PET-MAD-S 1.6 (machine-learned potential) gives Pb2Zn5S4Se3 [R3m] (remark: without LO-TO splitting) a highest phonon wavenumber at q = 0 (without LO–TO splitting) of 325 1/cm.
PET-OMAD-S (machine-learned potential) gives CuAsSe4 [I41md] (remark: without LO-TO splitting) a highest phonon wavenumber at q = 0 (without LO–TO splitting) of 234 1/cm.
rVV10 predicts that C5H8F4N2O [C2/c] (remark: without LO-TO splitting) has a highest phonon wavenumber at q = 0 (without LO–TO splitting) of 3038 1/cm.
CHGNet 0.3.0 (machine-learned potential) predicts that FeInO4 [I41md] (remark: without LO-TO splitting) has a highest phonon wavenumber at q = 0 (without LO–TO splitting) of 578 1/cm.
rigid-ion Morse (force field) predicts that ordered ZrSn0.5Si0.5O4 [Imm2] (remark: without LO-TO splitting) has a highest phonon wavenumber at q = 0 (without LO–TO splitting) of 1008 1/cm.
PET-OMat-S (machine-learned potential) gives MnFe4Al3 [P4/mmm] (remark: without LO-TO splitting) a highest phonon wavenumber at q = 0 (without LO–TO splitting) of 355 1/cm.
DFT-PBEsol gives Na6H4ClF [C2/m] (remark: without LO-TO splitting) a highest phonon wavenumber at q = 0 (without LO–TO splitting) of 849 1/cm.
DFT-PBEsol gives InSnO3 [P-31m] (remark: without LO-TO splitting) a highest phonon wavenumber at q = 0 (without LO–TO splitting) of 684 1/cm.
SevenNet-0 (machine-learned potential) gives Au8Sn3 [C2/m] (remark: doubtful: it relaxed to a cell whose proportions differ from the given one's by over 8%; without LO-TO splitting) a highest phonon wavenumber at q = 0 (without LO–TO splitting) of 126 1/cm.
rVV10 predicts that CBr2Se4 [Pna21] (at 1 GPa) (remark: without LO-TO splitting) has a highest phonon wavenumber at q = 0 (without LO–TO splitting) of 835 1/cm.
rVV10 gives C32H22Br2O2 [P-1] (remark: without LO-TO splitting) a highest phonon wavenumber at q = 0 (without LO–TO splitting) of 3126 1/cm.
SevenNet-0 (machine-learned potential) gives ScMnIr4 [F-43m] (remark: not the ground state; without LO-TO splitting) a highest phonon wavenumber at q = 0 (without LO–TO splitting) of 277 1/cm.
SevenNet-0 (machine-learned potential) predicts that Pb2MgSnS4 [Pmm2] (remark: without LO-TO splitting) has a highest phonon wavenumber at q = 0 (without LO–TO splitting) of 253 1/cm.
DFT-PBEsol predicts that tetragonal double perovskite Cs2AgAuCl6 (+1.6% uniaxial strain parallel to [001]) (remark: without LO-TO splitting) has a highest phonon wavenumber at q = 0 (without LO–TO splitting) of 325 1/cm.
DFT-PBEsol gives Ca4Hf3TiO11 [Pm] (remark: without LO-TO splitting) a highest phonon wavenumber at q = 0 (without LO–TO splitting) of 804 1/cm.
MACE-MPA-0 (machine-learned potential) gives Cu4SnO5 [I4/m] (remark: without LO-TO splitting) a highest phonon wavenumber at q = 0 (without LO–TO splitting) of 683 1/cm.
DFT-PBEsol predicts that FePt2Ga [P4/mmm] (remark: without LO-TO splitting) has a highest phonon wavenumber at q = 0 (without LO–TO splitting) of 219 1/cm.
PET-OMat-S (machine-learned potential) predicts that Hf3PdCoAgAl3 [P-6] (remark: without LO-TO splitting) has a highest phonon wavenumber at q = 0 (without LO–TO splitting) of 314 1/cm.
MACE-MPA-0 (machine-learned potential) predicts that Mn5Co6Ga [Cmmm] (remark: without LO-TO splitting) has a highest phonon wavenumber at q = 0 (without LO–TO splitting) of 272 1/cm.
DFT-PBEsol gives CuAgPO3 [Pc] (remark: without LO-TO splitting) a highest phonon wavenumber at q = 0 (without LO–TO splitting) of 1101 1/cm.
DFT (r2SCAN) predicts that CoCu [P-3m1] (remark: without LO-TO splitting) has a highest phonon wavenumber at q = 0 (without LO–TO splitting) of 279 1/cm.
Stillinger-Weber (force field) gives ordered Cd0.5Hg0.25Zn0.25Te [Pm] (remark: without LO-TO splitting) a highest phonon wavenumber at q = 0 (without LO–TO splitting) of 256 1/cm.
PET-OMat-S (machine-learned potential) gives Y2IrCo [P4/mmm] (remark: without LO-TO splitting) a highest phonon wavenumber at q = 0 (without LO–TO splitting) of 191 1/cm.
PET-OMat-S (machine-learned potential) gives KFeF6 [R-3] (remark: without LO-TO splitting) a highest phonon wavenumber at q = 0 (without LO–TO splitting) of 609 1/cm.